Computed values

Compound	Symmetry	Functional	Calculated band-gap energy [eV]
Al2SiTe	P-3m1	HSE06	0.45
Ag2ZnSnS4	I-42m	r2SCAN+rVV10	0.64